Calculated properties

formula	symmetry	case	method	remark	E_f [eV]
TiTa2VSi8	C2, no. 5	neutral Ti_Si (next to 2 Si, 4 Ta and 2 V), 36-atom supercell, elemental reference states	PET-OMAD-S (machine-learned potential)	-	-0.10
Ba6PN2	P-1, no. 2	neutral V_Ba (next to 3 N), 36-atom supercell, elemental reference states	r2SCAN meta-GGA	-	0.84
Fe2Pd5Au	Pbam, no. 55	neutral V_Au, 32-atom supercell, elemental reference states	r2SCAN meta-GGA	-	1.45
Y5Rh2Pd	Fmmm	neutral N interstitial, 32-atom cell, from the pure elements	r²SCAN+SOC	doubtful: it includes the strain energy of another functional's geometry	-2.89
Cd5Zn5S8Se2	Cm, no. 8	neutral V_Zn (site 2 of 5), 40-atom supercell, elemental reference states	SOGGA	doubtful: it includes the strain energy of another functional's geometry	4.01
W4C3	I4/mmm	neutral W vacancy (4-fold site), 35-atom cell, C-rich	r²SCAN+SOC	-	1.08
In2AlP2As	Cm	neutral P vacancy (site 3 of 4), 36-atom cell, from the pure elements	revTPSS	doubtful: it includes the strain energy of another functional's geometry	2.41
Sc2HfRu3	P4/mmm	neutral H interstitial, 24-atom cell, from the pure elements	HSE06 hybrid DFT	doubtful: it includes the strain energy of another functional's geometry	-0.96
BaYPt2P2	P-3m1, no. 164	neutral V_Y, 24-atom supercell, elemental reference states	PET-OMat-S (machine-learned potential)	-	4.64
Y8GaAl2	P-1, no. 2	neutral Ga_Al, 33-atom supercell, elemental reference states	GGA-PBEsol	doubtful: it relaxed to a cell whose proportions differ from the given one's by over 8%	-0.47
VWRu6	P-6m2, no. 187	neutral vanadium antisite on the Ru site (site 1 of 2), 24-atom supercell, elemental reference states	PET-MAD-S 1.6 (machine-learned potential)	-	-0.19
MgSc4ZnO8	R3m, no. 160	neutral V_Sc (6-fold site), 28-atom supercell, elemental reference states	r²SCAN+D3(BJ)-ATM	-	13.70
TiTa3Co8	P-4m2	neutral Ta vacancy (next to 12 Co and 4 Ta), 24-atom cell, from the pure elements	MACE-MPA-0 (machine-learned potential)	-	2.84
La2Rh4ZnGa3	P-4m2	neutral Ga vacancy (4-fold site), 30-atom cell, from the pure elements	SevenNet-l3i5 (machine-learned potential)	-	1.66
Sc6Sn2Ge	P31m, no. 157	neutral V_Sc (11-fold site), 27-atom supercell, elemental reference states	HSE06 hybrid DFT	doubtful: it includes the strain energy of another functional's geometry	2.34
Ta2Ru5Co	P4/mmm	neutral Ru vacancy (next to 8 Ru and 4 Ta), 32-atom cell, from the pure elements	r²SCAN+rVV10	doubtful: it includes the strain energy of another functional's geometry	2.74
Zr2CoPt3Si4	P-4m2, no. 115	neutral V_Si (site 2 of 3), 40-atom supercell, elemental reference states	MACE-MPA-0 (machine-learned potential)	-	0.87
Pd3AgCu2	P4/mmm, no. 123	neutral V_Cu, 24-atom supercell, elemental reference states	PET-OMAD-S (machine-learned potential)	-	1.35
HfGe3Si2N8	C2/m	neutral Ge-on-Si antisite, 28-atom cell, from the pure elements	HSE06 hybrid DFT	doubtful: it includes the strain energy of another functional's geometry	2.33
Al6P4AsSb	Pm, no. 6	neutral V_As, 48-atom supercell, elemental reference states	MACE-MPA-0 (machine-learned potential)	-	3.25
Y5Pd4Ga	P4/mmm, no. 123	neutral V_Ga, 40-atom supercell, elemental reference states	SG4	doubtful: it includes the strain energy of another functional's geometry	1.77
Ni5SiSe2	-	neutral Ni_Se in a sheet, 32-atom supercell, elemental reference states	PET-OMat-S (machine-learned potential)	-	3.12
ordered Sn0.4375Si0.5625	Cm, no. 8	neutral Sn_Si (site 2 of 9), Si-rich limit, 48-atom supercell	SOGGA11	doubtful: it includes the strain energy of another functional's geometry	-0.33
Na2ZrF6	P-31m, no. 162	neutral Zr_Na, 27-atom supercell, elemental reference states	GGA-PBEsol	-	4.78
KNaSn2Cl6	R3	neutral Sn interstitial, 30-atom cell, from the pure elements	PET-OMat-S+D3(BJ) (machine-learned potential)	-	1.32
Pb7Se3Te4	Cm, no. 8	neutral H_i, 42-atom supercell, elemental reference states	MACE-MPA-0 (machine-learned potential)	-	0.84
Y3Al2	P4/mbm, no. 127	neutral Al_Y (4-fold site), Al-rich limit, 30-atom supercell	r²SCAN+SOC	-	-0.76
Y5Pd2Ag	Fmmm	neutral Pd vacancy, 32-atom cell, from the pure elements	HSE06 hybrid DFT	doubtful: it includes the strain energy of another functional's geometry	2.77
Pd3Au12In	P4/mmm	neutral Pd vacancy (site 1 of 2), 32-atom cell, from the pure elements	GGA-PBEsol	-	0.91
MgBi2	C2/m	neutral Bi vacancy (12-fold site), 36-atom cell, Bi-rich	rev-vdW-DF2	doubtful: it includes the strain energy of another functional's geometry	0.53
HfPt2O6	P-31m, no. 162	neutral Hf_i, 27-atom supercell, elemental reference states	r²SCAN+D3(BJ)	-	-2.73
BaZnGa	P63/mmc, no. 194	neutral V_Ga, 24-atom supercell, elemental reference states	GGA-PBEsol	-	1.08